DFT results

compound, case, theory, remark, C-H distance in the transition state (breaking bond) [Å], magnitude of the transition state's imaginary frequency (rigid slab) [cm-1], net Bader charge on the adsorbate in the transition state [e], zero-point correction to the forward barrier [eV]
the reaction CH3CH2I* → CH3CHI* + H* on Rh(111) precovered with 2.5 Me-amd per nm², "1.57 nm² cell, Me-amd: N,N'-dimethylacetamidinate", rev-vdW-DF2, "the barrier may be too high, as the path starts above the reactants' lowest state", 1.37, 586, 0.13, -0.13
reaction Ru(Me-amd)2(CO)2* → Ru(CH3NC(CH3)NCH2)(Me-amd)(CO)2* + H* on Al-terminated RuAl(100) precovered with 4.3 C2H5 per nm², "1.61 nm² cell, Me-amd: N,N'-dimethylacetamidinate", rev-vdW-DF2, -, 1.52, 1350, -2.41, -0.18
reaction Ni(CH2CHCH2)(Cp)* → Ni(CH2CHCH)(Cp)* + H* on Al-terminated Ni2Al3(10-11), -, rev-vdW-DF2, "the barrier may be too low, as DFT didn't follow the whole path", 1.65, 618, -1.48, -0.11
*CHN(CH)CH2CHN → *CHN(CH)CHCHN + *H on the Co/Si-terminated CoSi2(110) facet, -, rev-vdW-DF2, -, 1.38, 768, -2.64, -0.17
surface reaction CH3CH2CH2CH_ads → CH3CH2CH2C_ads + H_ads on tetragonal MoSi2(110) terminated by both Mo and Si atoms, -, rev-vdW-DF2, -, 1.58, 814, -1.54, -0.11
reaction Ru(CH2CHCHCH2)(PhEt)* → Ru(CH2CHCCH2)(PhEt)* + H* on Ru(10-15) precovered with 5.9 O per nm², "1.69 nm² cell, PhEt: ethylbenzene", rev-vdW-DF2, "the layer rearranges into a higher form than its reference, and a lower one may exist; the search may have missed a lower arrangement of the layer", 1.63, 795, -0.39, -0.17
the reaction cyclo[CCCH2CH2CCHCH2CH]* → cyclo[CCCH2CH2CCCH2CH]* + H* on Ir(100), -, rev-vdW-DF2, -, 1.44, 677, -0.59, -0.12
reaction Cu(hfac)(cod)* → Cu(CF3C(O)CC(CF3)O)(cod)* + H* on Al/Cu-terminated η2-CuAl(001) (axes b < c < a), "cod: 1,5-cyclooctadiene, hfac: hexafluoroacetylacetonate", rev-vdW-DF2, it probably has a faster way to split, 1.80, 1159, -2.43, -0.26
the reaction Pt(CH3)3(Cp)* → Pt(CH2)(CH3)2(Cp)* + H* on Si-terminated PtSi(011) (axes b < a < c) precovered with 3.8 CH3 per nm², 1.58 nm² cell, rev-vdW-DF2, -, 1.41, 1152, -0.23, -0.17
reaction Zr(CH3O)(MeCp)2(CH3)* → Zr(cyclo[C(CH3)CHCCHCH])(CH3O)(MeCp)(CH3)* + H* on Al-terminated D023-ZrAl3(110), -, rev-vdW-DF2, -, 1.44, 1179, -1.14, -0.19
formation of cyclo[CH2CH2CH2CHCH]* and H* from cyclo[CH2CH2CH2CH2CH]* on the Pt(111) facet, -, rev-vdW-DF2, -, 1.50, 725, 0.25, -0.12
elementary step cyclo[CH2CH2CH2CH2CH]* → cyclo[CH2CH2CH2CHCH]* + H* on the Hf/N-terminated HfN(100) surface, -, rev-vdW-DF2, -, 1.83, 549, -0.65, -0.14